a parallel bilayer of GaSe-type AlSe with its upper layer shifted 5/12 of the cell's long diagonal from AbbA AbbA stacking, sites lettered from the bottom, anions in capitals, AbbA BccB is at 1/3 by r2SCAN+rVV10 (remark: not checked against measurements) → total energy minus that of the AbbA BccB stacking sequence 6.97 meV per unit cell, interlayer spacing d (between the facing atomic planes) 3.420 Å, change in electrostatic potential from the bottom vacuum to the top vacuum 1.6 mV
the reaction dmap* + HI* → Hdmap* + I* on Cu(111), Hdmap: 1-dimethylamino-2-propanol, dmap: 1-dimethylamino-2-propoxide by harmonic transition-state theory on optB88-vdW//rev-vdW-DF2 (remark: the same calculation in rev-vdW-DF2 missed its lab check on barriers; a lower path, on which other bonds change too, may exist) → common logarithm of the rate constant of the forward reaction in s⁻¹ per site, at 200 °C and unit coverages 8.4, common logarithm of the rate constant of the forward reaction in s⁻¹ per site, at 300 °C and unit coverages 9.0, common logarithm of the rate constant of the forward reaction in s⁻¹ per site, at 400 °C and unit coverages 9.5, log10 of the reverse rate coefficient in s⁻¹ per surface site at 300 °C, for unit coverages of the reacting species -1.1
baddeleyite (zirconia), Ca–N defect pair (Ca_Zr–N_O), charge +2, spin 1/2, on the O site with 3 Zr at a mean 2.09 Å, about C1 symmetry, nucleus: Zr with 7 O at 2.03 to 2.27 Å and 1 N at 2.58 Å, 2.58 Å from the atom with the most spin by HSE06 (remark: the isotropic part lacks core polarization) → axial hyperfine parameter b of ⁹¹Zr (defined by A∥ = a + 2b) -1.27 MHz
antiparallel AbC BaaB stacking of a GaSe-prototype AlSe layer on a PtSe2 layer, bottom-up stacking notation, uppercase anions, strained into a commensurate 1×1 cell by HSE06 on r2SCAN+rVV10 geometries (remark: not checked against measurements) → valence band edge vs. the vacuum level above the top surface (at 0.24 of the way along Γ→K) -5.883 eV, layer 1 character of the valence-band maximum (bottom layer = 1) 64 %, layer 2 character of the valence-band maximum (bottom layer = 1) 36 %, lowest conduction-band energy referred to the vacuum above (at 0.44 of the way from the zone centre to M) -4.057 eV, layer-projected weight of the conduction band minimum (CBM) on layer 1 from the bottom 97 %, layer-projected weight of the conduction band minimum (CBM) on layer 2 from the bottom 3 %
Nb_5/TiO2(110) (rutile, clean surface), lowest-lying isomer found, unreacted with the support by PBEsol (remark: the same calculation in r2SCAN+rVV10 missed its lab check; rests on an intact structure that is metastable against reacting with the surface; the program warned about an electronic state; depends on the slab's thickness) → binding energy per atom relative to free atoms (positive = bound) 6.43 eV
Cr at the coincidence interface of Cu(111) with Ti-terminated TiN(111), substituting on the most open Cu site, one solute atom per 0.66 nm², matched at 4:3 surface cells, rotated by 30°, TiN strained by -2.4% and -2.4% by r2SCAN (remark: not checked against measurements; an idealized interface, with no sites tried inside the TiN) → segregation energy relative to a substitutional site in bulk Cu (negative = favorable segregation) -0.11 eV
GaSb (F-43m), O on Sb's site at the antiphase boundary on (110), charge +1, relative to its site in the bulk by HSE06 on r2SCAN geometries (VASP) (remark: not checked against measurements; the charge may not stay on the guest; may be too low, as whole planes slid) → segregation energy at a site with 3 gallium and 1 antimony neighbours, 1.2 Å from the fault centre 0.406 eV, site energy at 3.2 Å from the fault center with 4 Ga neighbors -0.072 eV
reaction Al(N(CH3)2)3* → Al(N(CH3)2)2* + N(CH3)2* on Al-terminated θ-CuAl2(001) precovered with 2.2 Me-amd per nm², 1.83 nm² cell, Me-amd: N,N'-dimethylacetamidinate by RPBE//rev-vdW-DF2 (remark: the layer rearranges into a higher form than its reference, and a lower one may exist; the layer has a lower arrangement that the search missed; the reactant is unbound in this method, so this means little) → forward activation barrier from the adsorbed reactant 1.24 eV
amorphous SiO2 with 4.1 OH per nm², Si atom (in I2Si; bonded to 2 I, and to 2 O of the surface) of the adsorbed product of the step O-H* + O-SiI3* → (O)2SiI2* + HI (earlier: SiI4 binds at O-H and loses I as HI), coverage 0.69 per nm² by PBEsol ΔSCF on r2SCAN+rVV10 geometries (remark: not checked against measurements; one small patch, and a learned potential made the glass; the surface is metastable, as it has a lower form; the product may have lower forms) → ΔEB(Si 2p3/2) relative to Si bound to 4 I in SiI4(g) -0.03 eV
bare tetragonal SrTiO3(001), TiO2-ended, ordered monolayer of the phosphonic acid C10H6F17O3P (R-PO(OH)2 → RPO3H* + H*, R = 1H,1H,2H,2H-perfluorodecyl, H* on a surface anion), Γ = 2.2 molecules nm⁻², 2/cell by BEEF-vdW on rev-vdW-DF2 geometries (remark: this kind of calculation missed its lab check; such changes were mostly too negative) → ΔΦ (vacuum level shift, no band bending) 0.03 eV
thermal Ir ALD on Ir(100) using CpIr(CO)2 followed by CH3OH, doses: 10 Pa for 2 s then 100 Pa for 10 s, with 5 s purges by a mean-field microkinetic model on rev-vdW-DF2 (worse than guessing on published processes) (remark: this model missed its lab check; the precursor already loosens a ligand as it lands; the model has no sink for the precursor's carbon, so any that stays limits growth; no growth of Ir, with solid C favoured; that may be false, as this functional puts deposition too far uphill) → net Ir GPC at 100 °C 0.00 atoms/nm², net Ir GPC at 200 °C 0.00 atoms/nm², net Ir GPC at 300 °C 0.00 atoms/nm², net Ir GPC at 400 °C 0.011 atoms/nm²
the gas-phase protolysis BHBr2 + H2 → BH2Br + HBr by ωB97X-D3(BJ) → 298 K reaction entropy at 1 bar 22.8 J/(mol K), zero-point energy correction to the reaction enthalpy 7.4 kJ mol⁻¹
V_O defect in the interface region of a-HfO2 on a-SiO2, 0.6 Å into the amorphous HfO2 from interface 2, total charge 0, reaction: the O vacancy + H2 → 2 H on its cations by RPBE (remark: one path at one site in one model; not checked against measurements) → energy of the initial state with respect to the neutral site plus free H2 1.45 eV, energy of the transition state with respect to the neutral site plus free H2 1.68 eV, final-state energy relative to the isolated neutral site and gas-phase H2 -0.05 eV
bare β-Si3N4 (10-10) surface, surface Si atom (bonded to 3 N; 0.2 Å below the adsorbate-free surface's top heavy atom; Si-N 1.64 to 1.68 Å) beside reacted SiCl4 (split into Cl2Si (on N) and 2 × Cl (on Si)), surface coverage 0.76 nm⁻² by HSE06 ΔSCF on r2SCAN+rVV10 geometries (remark: its lab check passed, but had no case like this; other products may be lower) → Si 2p3/2 core-level binding energy (CLBE, from the surface's pre-adsorption vacuum level, aligned to one measured peak) 108.25 eV, ΔBE(Si 2p3/2) vs. the substrate peak 0.81 eV
aqueous conversion of [Hf(C6H12NO3)(OH)(H2O)2] (capped octahedral, singlet, ligand bound by 3 alcohol O and 1 amine N) to [Hf(C6H13NO3)(OH)2] (octahedral, singlet, ligand bound by 2 alcohol O, 1 alcohol OH and 1 amine N, protonated at coordinated alcohol O), balanced by liquid water; ligand, in any protonation state: triethanolamine by PBE0-D3(BJ)/SMD//B3LYP-D4 with no outer waters (remark: not checked against measurements) → Gibbs energy change under standard-state conditions at 25 °C -5.0 kJ mol⁻¹
hydroxylated rutile SnO2(110) slab, 4.7 terminal OH and 4.7 μ-OH per nm², surface O atom (bonded to 2 Sn, and to Ga of the adsorbate; 0.7 Å below the adsorbate-free surface's top heavy atom) beside the adsorbed product of the step O-H* + GaMe3 → O-GaMe2* + CH4, surface coverage 0.78 nm⁻² by r2SCAN+rVV10 (remark: the product may have lower forms) → length of the shortest oxygen–tin bond 2.05 Å, distance from O to its farthest bonded Sn neighbor 2.06 Å, distance from surface O to the bonded Ga atom of the adsorbate 1.95 Å